First-principles data

Within r²SCAN+D3(BJ), Mo2Se3Te [P-6m2] is found to have an average electron effective mass of 0.71 mₑ.